Computed values

CCSD(T)//ωB97X-D3(BJ) gives the electron-induced cleavage of a free Ge(OH)2 molecule into neutral Ge(OH), the OH⁺ fragment ion and 2 outgoing electrons (remark: not checked against measurements) a thermochemical threshold at 0 K of 17.50 eV.

PBE0-D3(BJ)//ωB97X-D3(BJ) gives the gas-phase dissociative electron attachment e⁻ + Ir(EtCp)(CO)2 → Ir(CO)2⁻ + EtCp (remark: not checked against measurements) a thermochemical threshold at 0 K of 2.11 eV.

PBE0-D3(BJ)//ωB97X-D3(BJ) predicts that the formation of the CoH2⁺/O⁻ ion pair (cation rearranged) in electron collisions with free Co(O)H2 molecules (remark: not checked against measurements; the double hybrid and the other functionals disagree; a species has a lower, rearranged form; the neutral has a lower form) has a thermochemical threshold at 0 K of 8.82 eV.

PBE0-D3(BJ)//ωB97X-D3(BJ) gives the reaction InBrI(g) + e⁻ → InI⁻(g) + Br(g) (remark: not checked against measurements) a thermochemical threshold at 0 K of 0.92 eV.

PBE0-D3(BJ)//ωB97X-D3(BJ) gives the reaction CoHCl2(g) + e⁻ → CoCl2⁻(g) + H(g) (remark: not checked against measurements) a thermochemical threshold at 0 K of -1.28 eV.

PBE0-D3(BJ)//ωB97X-D3(BJ) predicts that the gas-phase dissociative ionization e⁻ + TaCl4(OiPr) → TaCl3(OiPr)⁺ + Cl + 2 e⁻ (remark: not checked against measurements) has a thermochemical threshold at 0 K of 10.15 eV.

B2GP-PLYP-D3(BJ)//ωB97X-D3(BJ) predicts that the gas-phase dissociative electron attachment e⁻ + Nb(NtBu)(OH)3 → Nb(OH)3 + NtBu⁻ (remark: not checked against measurements; a ground state's spin is unsure) has a thermochemical threshold at 0 K of 5.76 eV.

CCSD(T)//ωB97X-D3(BJ) predicts that the electron-induced cleavage of a free Mo(CO)(PH3) molecule into neutral Mo(CO), the PH3⁺ fragment ion and 2 outgoing electrons (remark: not checked against measurements; some of this molecule's thresholds have a large triples correction; a ground state's spin is unsure; the neutral has a lower form) has a thermochemical threshold at 0 K of 10.98 eV.

PBE0-D3(BJ)//ωB97X-D3(BJ) gives the gas-phase dissociative ionization e⁻ + SnH3Ph → SnH2Ph⁺ + H + 2 e⁻ (remark: not checked against measurements) a thermochemical threshold at 0 K of 9.78 eV.

PBE0-D3(BJ)//ωB97X-D3(BJ) predicts that electron-impact dissociative attachment of FeO(OH)2 gas forming Fe(OH)2 and O⁻ (remark: not checked against measurements; the double hybrid and the other functionals disagree) has a thermochemical threshold at 0 K of 1.39 eV.

ωB97M-V//ωB97X-D3(BJ) predicts that the gas-phase ion-pair formation e⁻ + Rh(allyl)(CO) → Rh(CO)⁻ + allyl⁺ + e⁻ (remark: not checked against measurements) has a thermochemical threshold at 0 K of 9.87 eV.

B2GP-PLYP-D3(BJ)//ωB97X-D3(BJ) predicts that e + CH2SH → H + H2CS+ + 2e (dissociative ionization, gas phase) (parent molecule: sulfanylmethyl radical) (remark: not checked against measurements) has a thermochemical threshold at 0 K of 11.06 eV.